Simulation summary

formula; system; method; remark; result
amorphous SiO2 with 4.1 OH per nm²; "band of the umbrella of CH3 bonded to C (mixed with the bend of CH bonded to two C and Ru; C-C stretch of CH bonded to two C and Ru; one mode per cell) at the reacting site before the step O-H* + O-Ru(EtCp)* → (O)2Ru* + EtCpH (earlier: Ru(EtCp)(dmpd) binds at O-H and loses dmpd as Hdmpd; dmpd = 2,4-dimethylpentadienyl), 1.5 nm² cell"; rev-vdW-DF2; "such values missed their lab check in r2SCAN+rVV10; one small patch, and a learned potential made the glass"; harmonic wavenumber 1354 cm-1
Ru(0001), with a quarter layer of O in hcp hollows (2×2); "band of the bend of CH bonded to two C and Ru (the 6th highest in wavenumber of 7 such; 4 modes per cell) at the reacting site after the step RuCp2 → Ru(C5H5)* + C5H5*, 1.0 nm² cell"; PBEsol; "such values missed their lab check in r2SCAN+rVV10; the product may have lower forms"; harmonic wavenumber (intensity-weighted mean) 867 cm-1